PET-OMat-S (machine-learned potential) gives a (11-20)-oriented surface of rhombohedral Co-Pd compound CoPd in R-3m, #166 (t_film = 9.2 Å) an E_surf of 1.68 J/m².
PBEsol predicts that a (001)-oriented surface of rocksalt ZnO in Fm-3m, #225 (t_film = 6.4 Å) has an E_surf of 0.76 J/m².
optB88-vdW predicts that a (110)-oriented surface of CdSnP2 chalcopyrite (t_film = 4.2 Å) has an E_surf of 0.64 J/m².
PET-OMat-S (machine-learned potential) gives the (100) surface of CeNi2SiGe in I4mm (4.1 Å film) an E_surf of 1.28 J/m².
PBE gives a (010)-oriented surface of orthorhombic hafnium titanium silicide HfTiSi2 in Pmc21, #26 (t_film = 10.3 Å) an E_surf of 2.35 J/m².
PBE gives a (100)-oriented surface of monoclinic Pd-Pb-Sn compound PdPb2Sn2 in P2/c, #13 (t_film = 18.1 Å) an E_surf of 0.27 J/m².
PBEsol gives a (010)-oriented surface of monoclinic Ag-Cu-Al compound Ag2CuAl in Cm, #8 (t_film = 8.9 Å) an E_surf of 1.41 J/m².
PBEsol gives the (010) surface of MoPt2-type VPt2 in Immm (5.7 Å film) (remark: doubtful: it includes the strain energy of another functional's geometry) an E_surf of 3.06 J/m².
LDA predicts that the (10-10) surface of wurtzite CdS in P63mc (14.6 Å film) has an E_surf of 0.53 J/m².
PBE predicts that a (110)-oriented surface of chalcopyrite AgGaS2 (t_film = 8.0 Å) (remark: doubtful: it includes the strain energy of another functional's geometry) has an E_surf of 0.32 J/m².
r²SCAN predicts that the (010) surface of brookite TiO2 in Pbca (13.9 Å film) has an E_surf of 1.14 J/m². Experimentally, TiO2 (brookite, Pbca) has a mean surface energy of 1 J/m² (calorimetry).
LDA predicts that a (11-20)-oriented surface of rhombohedral InGaPAs in R3m, #160 (t_film = 4.1 Å) (remark: doubtful: it includes the strain energy of another functional's geometry) has an E_surf of 0.66 J/m².
PBEsol gives a (100)-oriented surface of orthorhombic palladium indium arsenide Pd2InAs in Pmn21, #31 (t_film = 5.3 Å) (remark: doubtful: it includes the strain energy of another functional's geometry) an E_surf of 1.26 J/m².
PBE gives a (11-20)-oriented surface of hexagonal hafnium titanium nitride HfTiN2 in P-6m2, #187 (t_film = 4.5 Å) (remark: doubtful: it includes the strain energy of another functional's geometry) an E_surf of 2.67 J/m².
PBEsol gives a (010)-oriented surface of monoclinic WGeSi in Cm, #8 (t_film = 9.2 Å) an E_surf of 2.20 J/m².
PET-MAD-S 1.6 (machine-learned potential) gives the (100) surface of MoWSi4 in P4/nmm (9.7 Å film) an E_surf of 2.86 J/m².